Relaxed structures from a DFT study of the reaction O-AlCl2* + H2 → O-AlHCl* + HCl (co-reactant's ligand exchange; following O-H* + AlCl3 → O-AlCl2* + HCl; the grafted Al is bonded to one O and one OH of the surface) on α-cristobalite SiO2(101) with 4.9 single silanols per nm²

They can include metastable forms, forms that only their symmetry keeps from distorting, and reference structures, such as a clean host or a free molecule. Many lattices were held, and may come from another functional. Learned potentials proposed many of the starting structures, and made any amorphous part.

A slab (1 Al, 1 Cl, 16 H, 64 O and 32 Si atoms), relaxed in r2SCAN+rVV10 with the first 40 atoms held:
114
Lattice="12.8567 0 0 -2.0524 12.6918 0 0 0 27.5" pbc="T T F"
H 7.08 2.814 6
H 3.353 5.987 6
H -0.375 9.16 6
H 8.755 12.333 6
H 1.73 0.184 6.474
H 10.859 3.357 6.474
H 7.132 6.53 6.474
H 3.405 9.703 6.474
O 5.86 1.102 7.332
O 2.133 4.275 7.332
O 11.262 7.448 7.332
O 7.535 10.621 7.332
Si 6.589 2.542 7.355
Si 2.862 5.715 7.355
Si -0.866 8.888 7.355
Si 8.264 12.061 7.355
Si 2.254 0.294 7.843
O 9.266 0.518 7.774
Si 11.383 3.467 7.843
O 5.539 3.691 7.774
Si 7.656 6.64 7.843
O 1.812 6.864 7.774
Si 3.929 9.813 7.843
O 10.942 10.037 7.774
O 0 2.816 7.898
O 9.129 5.989 7.898
O 5.402 9.162 7.898
O 1.675 12.335 7.898
Si 5.232 0.017 8.345
O 2.383 1.84 8.29
Si 1.505 3.19 8.345
O 11.512 5.013 8.29
Si 10.634 6.363 8.345
O 7.785 8.186 8.29
Si 6.907 9.536 8.345
O 4.058 11.358 8.29
O 7.806 2.577 8.414
O 4.078 5.75 8.414
O 0.351 8.923 8.414
O 9.48 12.096 8.414
Si 9.106 1.719 8.855
O 10.408 2.673 8.868
Si 5.379 4.895 8.855
O 6.681 5.85 8.865
Si 1.65 8.063 8.852
O 2.953 9.02 8.866
Si 10.782 11.237 8.857
O -0.775 12.197 8.865
O 5.225 0.671 9.822
O 1.52 3.829 9.825
O 10.65 7.006 9.823
O 6.936 10.19 9.819
O 1.45 7.461 10.335
O 8.912 1.145 10.36
O 5.196 4.34 10.362
O 10.605 10.654 10.354
O 0.047 2.182 11.249
O 9.201 5.341 11.245
O 5.464 8.511 11.196
O 1.692 11.722 11.239
Si 4.522 0.443 11.254
Si 0.836 3.599 11.264
Si 9.977 6.765 11.265
Si 6.261 9.916 11.25
O 3.549 1.671 11.621
O -0.181 4.815 11.581
O 8.952 7.971 11.593
O 5.223 11.118 11.587
Si 9.392 1.358 11.895
Si 5.658 4.561 11.901
Si 1.923 7.703 11.867
Si 11.073 10.868 11.895
O 3.399 7.093 12.11
O 10.856 0.752 12.161
O 7.126 3.946 12.161
O 2.052 9.273 12.186
O -0.319 10.261 12.172
O -1.679 12.441 12.248
O 9.481 2.918 12.286
O 5.783 6.126 12.289
O 5.725 0.457 12.359
Si 12.411 1.129 12.388
O 1.986 3.632 12.4
Si 8.676 4.315 12.394
O 11.135 6.799 12.393
Si 4.935 7.497 12.358
O 7.403 9.952 12.392
Si 1.236 10.656 12.399
Si -0.399 5.932 12.739
Si 8.733 9.09 12.748
Si 4.991 12.291 12.655
O 8.329 0.543 12.833
Si 3.319 2.796 12.778
O 4.597 3.787 12.841
O 0.876 6.924 12.825
O 9.998 10.093 12.828
O 8.92 5.004 13.85
O 5.144 8.259 13.788
O 1.601 11.287 13.814
O -0.209 1.801 13.852
O 4.546 11.528 14.098
H 0.691 1.74 14.204
O 2.971 2.127 14.209
H 9.828 4.962 14.185
O -0.758 5.208 14.153
H 6.009 8.142 14.207
O 8.381 8.375 14.165
H 8.769 7.51 14.343
H 4.933 10.651 14.282
H -0.321 4.375 14.36
H 3.631 1.566 14.656
Al 2.814 11.703 14.961
H 4.802 0.546 15.363
Cl 3.124 10.28 16.485

A slab (1 Al, 1 Cl, 16 H, 64 O and 32 Si atoms), relaxed in r2SCAN+rVV10 with the first 40 atoms held:
114
Lattice="12.8567 0 0 -2.0524 12.6918 0 0 0 27.5" pbc="T T F"
H 7.08 2.814 6
H 3.353 5.987 6
H -0.375 9.16 6
H 8.755 12.333 6
H 1.73 0.184 6.474
H 10.859 3.357 6.474
H 7.132 6.53 6.474
H 3.405 9.703 6.474
O 5.86 1.102 7.332
O 2.133 4.275 7.332
O 11.262 7.448 7.332
O 7.535 10.621 7.332
Si 6.589 2.542 7.355
Si 2.862 5.715 7.355
Si -0.866 8.888 7.355
Si 8.264 12.061 7.355
Si 2.254 0.294 7.843
O 9.266 0.518 7.774
Si 11.383 3.467 7.843
O 5.539 3.691 7.774
Si 7.656 6.64 7.843
O 1.812 6.864 7.774
Si 3.929 9.813 7.843
O 10.942 10.037 7.774
O 0 2.816 7.898
O 9.129 5.989 7.898
O 5.402 9.162 7.898
O 1.675 12.335 7.898
Si 5.232 0.017 8.345
O 2.383 1.84 8.29
Si 1.505 3.19 8.345
O 11.512 5.013 8.29
Si 10.634 6.363 8.345
O 7.785 8.186 8.29
Si 6.907 9.536 8.345
O 4.058 11.358 8.29
O 7.806 2.577 8.414
O 4.078 5.75 8.414
O 0.351 8.923 8.414
O 9.48 12.096 8.414
Si 1.645 8.062 8.847
Si 9.106 1.72 8.855
O 10.409 2.673 8.868
Si 5.378 4.896 8.858
O 6.683 5.848 8.865
O 2.954 9.014 8.869
Si 10.784 11.238 8.854
O -0.774 12.198 8.864
O 5.242 0.668 9.824
O 1.535 3.826 9.827
O 10.649 7.006 9.823
O 6.953 10.156 9.835
O 1.395 7.449 10.317
O 10.613 10.657 10.349
O 8.912 1.148 10.361
O 5.183 4.369 10.375
O 0.064 2.162 11.227
O 9.221 5.326 11.245
O 5.507 8.471 11.245
O 1.746 11.668 11.21
Si 4.553 0.401 11.255
Si 0.857 3.575 11.265
Si 9.99 6.755 11.271
Si 6.311 9.874 11.281
O 3.561 1.607 11.641
O -0.161 4.782 11.598
O 8.966 7.953 11.618
O 5.27 11.084 11.598
Si 1.905 7.655 11.836
Si 9.404 1.355 11.893
Si 5.649 4.555 11.918
Si -1.757 10.87 11.884
O 3.376 7.003 11.998
O 10.871 0.746 12.14
O 7.126 3.949 12.137
O -0.292 10.251 12.138
O 2.07 9.218 12.181
O -1.645 12.442 12.245
O 9.48 2.91 12.3
O 5.751 0.41 12.365
Si 12.425 1.119 12.373
O 2.006 3.581 12.403
Si 8.674 4.31 12.391
O 5.738 6.105 12.384
O 11.159 6.777 12.385
Si 4.876 7.472 12.357
O 7.44 9.903 12.431
Si 1.268 10.614 12.37
Si 5.03 12.26 12.657
O 8.353 0.529 12.835
Si 3.335 2.742 12.784
O 4.612 3.732 12.845
Si -0.392 5.901 12.751
O 0.888 6.889 12.834
Si 8.797 9.07 12.792
O 10.028 10.115 12.822
O 4.967 8.333 13.741
O -0.208 1.805 13.834
O 8.871 5.007 13.848
O 1.642 11.251 13.781
O 4.611 11.483 14.102
H 0.682 1.721 14.206
O 2.992 2.082 14.224
H 9.776 5.037 14.192
O -0.751 5.181 14.165
O 8.681 8.383 14.245
H -0.374 4.31 14.337
H 8.477 7.443 14.293
H 5.035 10.616 14.252
H 4.428 8.105 14.506
H 3.633 1.503 14.666
Al 2.872 11.528 14.949
H 4.821 0.293 15.563
Cl 3.206 9.849 16.221

A slab (1 Al, 1 Cl, 16 H, 64 O and 32 Si atoms), relaxed in r2SCAN+rVV10 with the first 40 atoms held:
114
Lattice="12.8567 0 0 -2.0524 12.6918 0 0 0 27.5" pbc="T T F"
H 7.08 2.814 6
H 3.353 5.987 6
H -0.375 9.16 6
H 8.755 12.333 6
H 1.73 0.184 6.474
H 10.859 3.357 6.474
H 7.132 6.53 6.474
H 3.405 9.703 6.474
O 5.86 1.102 7.332
O 2.133 4.275 7.332
O 11.262 7.448 7.332
O 7.535 10.621 7.332
Si 6.589 2.542 7.355
Si 2.862 5.715 7.355
Si -0.866 8.888 7.355
Si 8.264 12.061 7.355
Si 2.254 0.294 7.843
O 9.266 0.518 7.774
Si 11.383 3.467 7.843
O 5.539 3.691 7.774
Si 7.656 6.64 7.843
O 1.812 6.864 7.774
Si 3.929 9.813 7.843
O 10.942 10.037 7.774
O 0 2.816 7.898
O 9.129 5.989 7.898
O 5.402 9.162 7.898
O 1.675 12.335 7.898
Si 5.232 0.017 8.345
O 2.383 1.84 8.29
Si 1.505 3.19 8.345
O 11.512 5.013 8.29
Si 10.634 6.363 8.345
O 7.785 8.186 8.29
Si 6.907 9.536 8.345
O 4.058 11.358 8.29
O 7.806 2.577 8.414
O 4.078 5.75 8.414
O 0.351 8.923 8.414
O 9.48 12.096 8.414
Si 1.645 8.063 8.846
Si 9.106 1.719 8.858
O 10.408 2.673 8.867
Si 5.377 4.896 8.859
O 6.682 5.848 8.866
O 2.955 9.014 8.869
Si 10.785 11.238 8.856
O -0.775 12.199 8.863
O 5.228 0.657 9.83
O 1.525 3.845 9.814
O 10.645 7.007 9.823
O 6.971 10.156 9.831
O 1.391 7.452 10.316
O 8.915 1.154 10.368
O 5.18 4.375 10.379
O 10.63 10.658 10.354
O 0.057 2.18 11.218
Si 0.839 3.599 11.248
O 9.205 5.338 11.248
O 5.475 8.504 11.234
Si 4.548 0.419 11.274
Si 9.98 6.765 11.269
Si 6.304 9.895 11.266
O 1.718 11.696 11.258
O 5.274 11.117 11.548
O -0.187 4.802 11.573
O 8.958 7.969 11.61
O 3.571 1.642 11.65
Si 1.892 7.666 11.837
Si 9.395 1.363 11.905
Si 5.636 4.571 11.925
Si 11.092 10.886 11.896
O 3.365 7.019 12.004
O 10.868 0.772 12.161
O 7.112 3.969 12.156
O 2.053 9.229 12.179
O -0.304 10.273 12.197
O -1.657 12.461 12.239
O 9.459 2.921 12.309
Si 4.867 7.491 12.34
O 5.754 0.413 12.375
Si 12.425 1.144 12.375
O 1.998 3.631 12.371
Si 8.662 4.325 12.399
O 5.731 6.128 12.377
O 11.144 6.79 12.389
O 7.417 9.91 12.432
Si 1.261 10.628 12.411
Si -0.407 5.907 12.741
Si 5.028 12.255 12.652
O 8.349 0.526 12.844
Si 3.31 2.781 12.783
O 0.875 6.895 12.831
Si 8.779 9.081 12.786
O 10.003 10.134 12.82
O 4.592 3.768 12.86
O 4.962 8.357 13.731
O -0.184 1.839 13.827
O 1.674 11.223 13.832
O 8.876 5.031 13.851
O 4.641 11.375 14.048
O -0.76 5.171 14.148
H 5.032 10.476 14.071
H 0.722 1.788 14.171
O 2.9 2.141 14.209
H 9.782 5.032 14.195
O 8.639 8.382 14.232
H -0.391 4.293 14.305
H 8.544 7.423 14.265
H 4.638 7.967 14.549
H 3.54 1.62 14.727
Al 2.95 11.315 14.987
Cl 5.009 0.546 15.927
H 3.204 10.051 15.894
